| formula | symmetry | system | method | remark | result |
|---|---|---|---|---|---|
| monoclinic LuTi₃C₃ | Cc | - | GGA-PBEsol | - | electronic density of states near the Fermi level (within about 0.4 eV) 0.566 states/eV per atom |
| orthorhombic C₃Te₂ | Cmce | P = 2 GPa | optPBE-vdW | - | electronic density of states near the Fermi level (within about 0.4 eV) 0.233 states/eV per atom |
| orthorhombic VWO₄ | Pmc2₁ | - | r²SCAN-L | - | electronic density of states near the Fermi level (within about 0.4 eV) 0.348 states/eV per atom; DOS spin polarization near EF 49.06 %; highest spin magnetic moment among all atomic sites 1.714 Bohr magnetons |
| tetragonal Sc₂CoIn₈ | P4/mmm | - | SG4 | - | electronic density of states near the Fermi level (within about 0.4 eV) 0.444 states/eV per atom |
| In2Al4N3As3 | P3m1 | - | WC | - | electronic density of states near the Fermi level (within about 0.4 eV) 0.095 states/eV per atom |
| orthorhombic Ti₅Co₆Ni | Immm | under +2.25% shear between [010] and [100] | r2SCAN meta-GGA | - | electronic density of states near the Fermi level (within about 0.4 eV) 0.738 states/eV per atom; strain-induced change in total energy 1.413 meV per atom; σ_shear 1.648 GPa |
| tetragonal LaAg₂AlPb | I4₁/amd | - | r2SCAN meta-GGA | - | electronic density of states near the Fermi level (within about 0.4 eV) 0.373 states/eV per atom |
| Hf8NiGe3 | P422 | +4.5% shear strain between [100] and [001] | TM | - | electronic density of states near the Fermi level (within about 0.4 eV) 0.790 states/eV per atom |
| SbAlPAs | Cm | - | r2SCAN meta-GGA | - | electronic density of states near the Fermi level (within about 0.4 eV) 0.161 states/eV per atom |
| orthorhombic Fe₂MnNiGe₈ | Immm | - | r2SCAN meta-GGA | - | electronic density of states near the Fermi level (within about 0.4 eV) 0.312 states/eV per atom; DOS spin polarization near EF 33.87 %; highest spin magnetic moment among all atomic sites 2.221 Bohr magnetons |
| orthorhombic NaHg | Cmcm | P = 4 GPa | r2SCAN meta-GGA | - | electronic density of states near the Fermi level (within about 0.4 eV) 0.358 states/eV per atom |
| rhombohedral Cu₅InF₈ | R3̄m | - | DFT-LDA | - | electronic density of states near the Fermi level (within about 0.4 eV) 0.980 states/eV per atom |
| Zr2CrMnCo2 | Cmcm | - | HSE06 hybrid DFT | doubtful: it relaxed to a cell whose proportions differ from the given one's by over 8% | electronic density of states near the Fermi level (within about 0.4 eV) 0.555 states/eV per atom; DOS spin polarization near EF -11.37 %; highest spin magnetic moment among all atomic sites 3.937 Bohr magnetons |
| monoclinic Ta₄Te₇S | Pm | under biaxial strain of +4.5% in the (001) plane | r²SCAN+rVV10 | - | electronic density of states near the Fermi level (within about 0.4 eV) 0.537 states/eV per atom |
| Ta2Sn3S10 | P-3m1 | - | vdW-DF3-opt1 | - | electronic density of states near the Fermi level (within about 0.4 eV) 0.259 states/eV per atom |
| monoclinic Ni₂AgS₄ | P2/m | - | rMS-RPBEl | - | electronic density of states near the Fermi level (within about 0.4 eV) 0.323 states/eV per atom |
| monoclinic La₂Nb₂O₇ | C2/m | lattice fixed to that of La₂Ti₂O₇ | GGA-PBEsol | - | electronic density of states near the Fermi level (within about 0.4 eV) 0.400 states/eV per atom |
| 4Hc-TaSe₂ | - | under biaxial strain of +0.5% in the (0001) plane | HLE17 | - | electronic density of states near the Fermi level (within about 0.4 eV) 0.716 states/eV per atom |
| orthorhombic LaFeSe₃ | Pnma | - | GGA-PBEsol | - | electronic density of states near the Fermi level (within about 0.4 eV) 0.824 states/eV per atom; DOS spin polarization near EF -43.74 %; highest spin magnetic moment among all atomic sites 2.365 Bohr magnetons |
| orthorhombic Sr₄TiCoO₈ | Cmmm | P = 4 GPa | GGA-PBEsol | - | electronic density of states near the Fermi level (within about 0.4 eV) 0.320 states/eV per atom; DOS spin polarization near EF -70.93 %; highest spin magnetic moment among all atomic sites 0.687 Bohr magnetons |
| tetragonal NbRu₅CoAl₅ | I4̄m2 | P = 6 GPa | HSE06 hybrid DFT | - | electronic density of states near the Fermi level (within about 0.4 eV) 0.319 states/eV per atom |
| monoclinic La₄CuO₇ | C2/m | [100] axis strained uniaxially by +0.8% | GGA-PBEsol | - | electronic density of states near the Fermi level (within about 0.4 eV) 0.064 states/eV per atom; strain-induced change in total energy 0.376 meV per atom; uniaxial stress (tension positive) 1.074 GPa |
| triclinic Al₅Ga₃P₄As₄ | P1 | under uniaxial strain of -4.5% in the [100] direction, other dimensions fixed | GGA-PBEsol | - | electronic density of states near the Fermi level (within about 0.4 eV) 0.264 states/eV per atom; strain-induced change in total energy 16.38 meV per atom; uniaxial stress (tension positive) -7.355 GPa |
| Nb7C2N5 | Immm | +2% biaxial strain in the (010) plane, other dimensions held | GGA-PBEsol | - | electronic density of states near the Fermi level (within about 0.4 eV) 0.441 states/eV per atom; strain-induced change in total energy 18.67 meV per atom; direction-averaged in-plane stress σip (positive for tension) 13.54 GPa |
| monoclinic ZrCrNi₄Te₆ | Pm | lattice fixed to that of ZrTiNi₄Te₆ | rev-vdW-DF2 | - | electronic density of states near the Fermi level (within about 0.4 eV) 0.778 states/eV per atom; DOS spin polarization near EF 11.17 %; highest spin magnetic moment among all atomic sites 2.107 Bohr magnetons |
| monoclinic Ni₈In₂Sb | C2/m | - | GGA-PBEsol | - | electronic density of states near the Fermi level (within about 0.4 eV) 1.066 states/eV per atom |
| trigonal Co₂SeS | P3̄m1 | - | r2SCAN meta-GGA | - | electronic density of states near the Fermi level (within about 0.4 eV) 0.719 states/eV per atom |
| orthorhombic PbCdSn₂TeSe₃ | Pmmm | - | r2SCAN meta-GGA | doubtful | electronic density of states near the Fermi level (within about 0.4 eV) 0.113 states/eV per atom |
| orthorhombic Au₅In₂ | Cccm | - | GGA-PBEsol | - | electronic density of states near the Fermi level (within about 0.4 eV) 0.315 states/eV per atom |
| tetragonal TiNb₂WCo₂ | I4mm | under biaxial strain of -1.5% in the (001) plane | HISS | - | electronic density of states near the Fermi level (within about 0.4 eV) 0.597 states/eV per atom; strain-induced change in total energy 9.825 meV per atom; direction-averaged in-plane stress σip (positive for tension) -7.517 GPa |
| hexagonal Mn₅Si₃ | P6₃/mcm | under biaxial strain of -1% in the (0001) plane | r2SCAN meta-GGA | doubtful: the average over energy may be far from the value at the Fermi level itself, and can even change the other way | electronic density of states near the Fermi level (within about 0.4 eV) 0.932 states/eV per atom |
| trigonal Sn₄S₆SeTe | P3m1 | lattice fixed to that of Zr₄S₆SeTe | LAK | - | electronic density of states near the Fermi level (within about 0.4 eV) 0.135 states/eV per atom |